| Compound | Symmetry | Case | Functional | Remark | Result |
|---|---|---|---|---|---|
| La$_4$Y$_2$O$_9$ | R3 | +1% isotropic strain within the (0001) plane | PBEsol | - | energy relative to the unstrained structure 2.277 meV atom⁻¹; average in-plane stress (tensile positive) 2.416 GPa |
| ilmenite-type zinc tin trioxide | - | +1% isotropic strain within the (0001) plane | rigid-ion Morse (force field) | - | energy relative to the unstrained structure 2.414 meV atom⁻¹; average in-plane stress (tensile positive) 3.402 GPa |
| potassium chromite (KCrO$_2$) | C2/m | biaxially strained by +2% in the (100) plane, cell otherwise fixed | PET-OMat-S (machine-learned potential) | - | energy relative to the unstrained structure 7.733 meV atom⁻¹; average in-plane stress (tensile positive) 4.663 GPa |
| Ca$_3$AsPO$_8$ | R3m | uniaxial strain ε = +2% along [11-20] | PBEsol | - | energy relative to the unstrained structure 1.045 meV atom⁻¹; tension-positive uniaxial stress 1.875 GPa |
| CaGa$_2$ | P6$_3$/mmc | +2% isotropic strain within the (0001) plane | PET-OMat-S (machine-learned potential) | - | energy relative to the unstrained structure 6.079 meV atom⁻¹; average in-plane stress (tensile positive) 2.189 GPa |
| silicon(IV) oxide (SiO$_2$) | P6$_3$22 | +0.75% isotropic strain within the (11-20) plane | Tersoff (force field) | - | energy relative to the unstrained structure -1.370 meV atom⁻¹; average in-plane stress (tensile positive) 1.752 GPa |
| Co$_3$Ni$_5$Si$_8$ | Pm | uniaxial strain ε = -1% along [001] | GFN1-xTB (tight binding) | - | energy relative to the unstrained structure 0.477 meV atom⁻¹; tension-positive uniaxial stress -1.081 GPa |
| Ta$_3$AlC$_2$ MAX phase | - | +2% isotropic strain within the (0001) plane | PET-OMAD-S (machine-learned potential) | - | energy relative to the unstrained structure 9.584 meV atom⁻¹; average in-plane stress (tensile positive) 5.579 GPa |
| PbO | - | sheet, +3% uniaxial strain in its plane, at right angles to a shortest lattice vector | LDA | - | energy relative to the unstrained structure -0.245 meV atom⁻¹; 2D uniaxial stress σ (positive in tension) -0.042 N/m |
| Ag$_3$CuAl$_8$ | C222 | -0.8% isotropic strain within the (001) plane | EAM (force field) | - | energy relative to the unstrained structure 0.366 meV atom⁻¹; average in-plane stress (tensile positive) -0.398 GPa |
| Ge$_2$TeSe | Pmc2$_1$ | uniaxial strain ε = -2.4% along [100] | rev-vdW-DF2 | doubtful | energy relative to the unstrained structure 2.117 meV atom⁻¹ |
| GeSi$_2$O$_6$ | C222 | -1.2% isotropic strain within the (001) plane | PBEsol | - | energy relative to the unstrained structure 1.569 meV atom⁻¹; average in-plane stress (tensile positive) -1.377 GPa |
| cubic gallium mononitride | - | uniaxial strain ε = +0.8% along [001] | PET-OMAD-S (machine-learned potential) | - | energy relative to the unstrained structure 0.355 meV atom⁻¹; tension-positive uniaxial stress 1.301 GPa |
| In3GaN2As2 | P-4m2 | -2% biaxial strain in the (100) plane | MACE-MPA-0 (machine-learned potential) | - | energy relative to the unstrained structure 4.894 meV atom⁻¹; average in-plane stress (tensile positive) -1.928 GPa |
| lanthanum aluminum oxide (LaAlO$_3$) | Imma | +1.2% isotropic strain within the (001) plane | PBE | - | energy relative to the unstrained structure 3.725 meV atom⁻¹; average in-plane stress (tensile positive) 4.446 GPa |
| CoAgCuAl | I-4m2 | +1% isotropic strain within the (001) plane | EAM (force field) | - | energy relative to the unstrained structure 0.986 meV atom⁻¹; average in-plane stress (tensile positive) 1.074 GPa |
| LiAgF$_4$ | P2$_1$/c | uniaxial strain ε = +1.5% along [100] | r2SCAN | - | energy relative to the unstrained structure 0.545 meV atom⁻¹; tension-positive uniaxial stress 0.827 GPa |
| Ag$_5$CuSn$_2$ | Pm | biaxially strained by +2.4% in the (001) plane, cell otherwise fixed | PET-MAD-S 1.6 (machine-learned potential) | - | energy relative to the unstrained structure 10.77 meV atom⁻¹; average in-plane stress (tensile positive) 3.733 GPa |
| TaNbCN | P3m1 | +2.4% isotropic strain within the (0001) plane | PET-OMAD-S (machine-learned potential) | doubtful: it relaxed to a cell whose proportions differ from the given one's by over 8% | energy relative to the unstrained structure 12.08 meV atom⁻¹; average in-plane stress (tensile positive) 2.607 GPa |
| InAl$_2$P$_3$ | Cmc2$_1$ | biaxially strained by -2.25% in the (001) plane, cell otherwise fixed | GFN1-xTB (tight binding) | - | energy relative to the unstrained structure 12.76 meV atom⁻¹; average in-plane stress (tensile positive) -4.179 GPa |
| Ge$_3$Si$_3$N$_8$ | Imm2 | uniaxial strain ε = -1.5% along [100] | PET-OMat-S (machine-learned potential) | - | energy relative to the unstrained structure 3.325 meV atom⁻¹; tension-positive uniaxial stress -7.718 GPa |
| TaWAl$_{10}$ | P312 | uniaxial strain ε = +1.2% along [11-20] | EAM (force field) | - | energy relative to the unstrained structure 0.408 meV atom⁻¹; tension-positive uniaxial stress 0.665 GPa |
| zirconium titanate (ZrTiO$_4$) | C2/m | -0.5% isotropic strain within the (001) plane | rigid-ion Morse (force field) | - | energy relative to the unstrained structure 0.746 meV atom⁻¹; average in-plane stress (tensile positive) -1.867 GPa |
| vaterite calcium carbonate (Ama2 model) | - | +1% isotropic strain within the (001) plane | PET-OMat-S (machine-learned potential) | - | energy relative to the unstrained structure 0.660 meV atom⁻¹; average in-plane stress (tensile positive) 0.809 GPa |
| Ga4PAs2Sb | Pm | -1.2% biaxial strain in the (001) plane | PET-MAD-S 1.6 (machine-learned potential) | - | energy relative to the unstrained structure 2.979 meV atom⁻¹; average in-plane stress (tensile positive) -1.715 GPa |
| HfZr$_2$NbO$_8$ | I-4 | -3% axial strain along [001] at fixed cross-section | PBE | - | energy relative to the unstrained structure 9.500 meV atom⁻¹; tension-positive uniaxial stress -8.809 GPa |
| Pb$_2$GeSi$_5$ | Cmm2 | uniaxial strain ε = -0.8% along [001] | PBE | - | energy relative to the unstrained structure 0.350 meV atom⁻¹; tension-positive uniaxial stress -0.553 GPa |
| NbMoPt$_6$ | P-6m2 | uniaxial strain ε = -2% along [0001] | PET-OMat-S (machine-learned potential) | - | energy relative to the unstrained structure 6.266 meV atom⁻¹; tension-positive uniaxial stress -6.404 GPa |
| In4SbP3 | P-43m | +1.6% biaxial strain in the (001) plane | PET-OMat-S (machine-learned potential) | - | energy relative to the unstrained structure 3.268 meV atom⁻¹; average in-plane stress (tensile positive) 1.110 GPa |
| Ba$_2$MnHgS$_4$ | P4/mmm | shear strain of +3% between the [100] and [001] directions | PET-OMat-S (machine-learned potential) | - | energy relative to the unstrained structure -0.078 meV atom⁻¹; shear stress component -0.002 GPa |
| MnTe | P63/mmc | +1.5% biaxial strain in the (11-20) plane | MACE-MPA-0 (machine-learned potential) | - | energy relative to the unstrained structure 1.664 meV atom⁻¹; average in-plane stress (tensile positive) 0.745 GPa |
| PbHfS3 | Pnma | -1% uniaxial strain along [010] | PBEsol | - | energy relative to the unstrained structure 0.773 meV atom⁻¹; tension-positive uniaxial stress -1.049 GPa |